Pnma Cr3C(010)/C2/c Lu2SiO5(20-1) junction by r²SCAN+rVV10 (remark: this method failed a lab check: work of separation) → separation work 2.33 J/m²
P63/mmc Pt2B(0001)/Cmc21 Rb2Se3(110) junction by r²SCAN+rVV10 (remark: this method failed a lab check: work of separation) → separation work 0.989 J/m²
Im-3m Mo(110) on Fm-3m Co2FeAl(110) by r²SCAN+rVV10 → separation work 4.99 J/m², shortest film–substrate distance 2.49 Å, contact potential difference (CPD) -0.339 eV
Pm-3m CuAu3(110)/Ia-3 La2O3(110) junction by r²SCAN+rVV10 (remark: this method failed a lab check: work of separation) → separation work 1.46 J/m²
Ama2 Sr2SnS4(010) on Amm2 BaTiO3(010) by r²SCAN+rVV10 → separation work 1.04 J/m², shortest film–substrate distance 2.42 Å, interface dipole Δ 0.00112 eV
Fm-3m SnF3(100) on Pm-3m BaZrO3(100) by r²SCAN+rVV10 → separation work 1.47 J/m², shortest film–substrate distance 2.03 Å, interface dipole Δ 3.61 eV
F-43m BeSe(110)/Fm-3m ZrO2(110) junction by r²SCAN+rVV10 → separation work 1.70 J/m², shortest film–substrate distance 1.59 Å, interface dipole Δ 3.04 eV
Fm-3m LaS(100)/Pnnm In4Se3(010) junction by r²SCAN+rVV10 (remark: this method failed a lab check: work of separation) → separation work 0.632 J/m²
F-43m ZnTe(110)/F-43m TiNiSn(110) junction by r²SCAN+rVV10 → separation work 2.09 J/m², shortest film–substrate distance 2.51 Å, interface dipole Δ -0.330 eV
Pnma Cr3C(010)/I4/mcm Mo5Ge3(110) junction by r²SCAN+rVV10 → separation work 5.15 J/m², shortest film–substrate distance 2.30 Å, contact potential difference (CPD) -0.142 eV
P63/mmc Dy(0001)/Fm-3m Th(111) junction by r²SCAN+rVV10 → separation work 2.45 J/m², shortest film–substrate distance 3.51 Å, contact potential difference (CPD) -0.176 eV
Cmcm Ta3N5(110)/I41/a AgTcO4(001) junction by r²SCAN+rVV10 → separation work 1.01 J/m², shortest film–substrate distance 2.16 Å, interface dipole Δ -0.00311 eV
Cmcm TaB(001) on R-3m SnSb2Te4(0001) by r²SCAN+rVV10 (remark: this method failed a lab check: work of separation) → separation work 1.44 J/m²
R-3m GeSb2Te4(0001)/Fm-3m K2PdCl6(111) junction by r²SCAN+rVV10 → separation work 0.230 J/m², shortest film–substrate distance 3.40 Å, interface dipole Δ -0.726 eV
P3m1 CuScS2(11-20) on Pm-3m SrTiO3(100) by r²SCAN+rVV10 → separation work 1.17 J/m², shortest film–substrate distance 2.01 Å, interface dipole Δ 0.884 eV
F-43m BN(110)/I4/mmm La2O2Te(103) junction by r²SCAN+rVV10 → separation work 0.782 J/m², shortest film–substrate distance 1.42 Å, interface dipole Δ 0.935 eV
Fm-3m PrN(100)/I-42d CuBS2(101) junction by r²SCAN+rVV10 → separation work 1.33 J/m², shortest film–substrate distance 1.92 Å, interface dipole Δ -1.47 eV
P63/mmc Mg(10-10)/P63/mmc ZrNi3(10-11) junction by r²SCAN+rVV10 → separation work 3.39 J/m², shortest film–substrate distance 2.44 Å, contact potential difference (CPD) -1.02 eV
Fd-3m YPt2(111)/P63/mmc PdTe(0001) junction by r²SCAN+rVV10 → separation work 2.61 J/m², shortest film–substrate distance 2.67 Å, contact potential difference (CPD) -1.16 eV
Pm-3m LaPd3(100) on P4/nmm TaMoN(001) by r²SCAN+rVV10 → separation work 2.29 J/m², shortest film–substrate distance 2.23 Å, contact potential difference (CPD) 2.15 eV
Fm-3m Cu(110)/Immm Na2PtO2(001) junction by r²SCAN+rVV10 (remark: this method failed a lab check: work of separation) → separation work 1.10 J/m²
R-3m KPrS2(10-14)/Pnma GeS(100) junction, fit 2 by r²SCAN+rVV10 → separation work 0.499 J/m², shortest film–substrate distance 2.51 Å, interface dipole Δ -0.767 eV
P63/mmc Re(0001)/Fm-3m PbF2(111) junction by r²SCAN+rVV10 (remark: this method failed a lab check: work of separation) → separation work 0.839 J/m²
Fm-3m Pd(100)/P-4m2 CdZnTe2(001) [zincblende (100)] junction by r²SCAN+rVV10 (remark: this method failed a lab check: work of separation) → separation work 1.99 J/m²